{"compound": "wurtzite GaN", "space_group": "P63mc", "system": "In on Ga's site next to interstitial H, charge -1, Cs symmetry, local vibrational mode: the 2nd highest of 3", "method": "PBEsol at r2SCAN's lattice", "harmonic wavenumber (72-site cell, one k-point) [cm-1]": 1327}
{"compound": "H-terminated Si(110) (apart from the reaction site)", "system": "band of the bend of SiH bonded to three Si (4 modes per cell) at the reacting site before the step SiH2Cl2(g) → SiH2Cl* + Cl* (at two bonded surface atoms (bare Ge and bare Ge)), 1.3 nm² cell", "method": "r2SCAN+rVV10", "harmonic wavenumber (intensity-weighted mean) [cm-1]": 626, "harmonic wavenumber with D in place of H [cm-1]": 468}